MACE-MPA-0 (machine-learned potential) predicts that Fe5Co2 (space group R-3m) has a cell volume per atom of 11.8 Å3/atom.

DFT-PBEsol gives C_B in molybdenum iron boride (Mo₂FeB₂) (space group P4/mbm) (sublattice concentration 1/12) a near-Fermi-level density of states (DOS, window half-width ≈ 0.4 eV) of 0.570 states/eV per atom, a DOS spin polarization near E_F of -25.14 %, a net spin magnetization integrated over the cell of 9.965 μB and a max. atomic spin moment m_s of 1.577 μB.

MACE-MPA-0 (machine-learned potential) gives Nb_In in Bi2Te3-type In₂Te₃ (space group R3̄m) (sublattice concentration 1/14) (remark: doubtful: it includes the strain energy of another functional's geometry) a substitution energy of -0.27 eV.

DFT-HSE06 predicts that KBS₂ (101̄1) (space group R3̄c) (thickness t = 10.7 Å) has a specific surface energy of 0.15 J/m².

DFT-PBEsol predicts that Ti_Al⁰ in Ti₂PtAl₃ intermetallic (space group P6₃/mmc) (36 atoms per supercell) has a near-Fermi-level density of states (DOS, window half-width ≈ 0.4 eV) of 0.955 states/eV per atom, a DOS spin polarization near E_F of -2.69 % and a max. atomic spin moment m_s of 0.235 μB.

DFT (LDA) gives palladium nickel sulfide (Pd₃NiS₈) (space group R3̄m) (remark: doubtful: the gap is so narrow that the bands may be crossed or inverted) a computed electronic band gap of 0.08 eV.

DFT-HSE06 predicts that ordered Sc₀.₇₅In₀.₂₅N (space group Pmmn) has a computed electronic band gap of 1.63 eV.

DFT-PBEsol gives YTi2Rh3 (space group P4/mmm) a near-Fermi-level density of states (DOS, window half-width ≈ 0.4 eV) of 0.810 states/eV per atom.